{"compound": "bare (010) surface of NiSi (space group Pnma, b < a and b < c)", "system": "Si atom (bonded to O and 3 C) of intact adsorbed SiMe3(OH), θ = 0.89 nm⁻²", "method": "PBEsol ΔSCF on r2SCAN+rVV10 geometries", "remark": "not checked against measurements; the thin slab distorts; the surface is metastable, as it has a lower form; the hole is probably overscreened in this small cell", "core-level Si 2p3/2 binding-energy shift (relative to Si bonded to O and 3 C in gaseous SiMe3(OH), after adding the adsorbate-free surface's work function) [eV]": 0.17}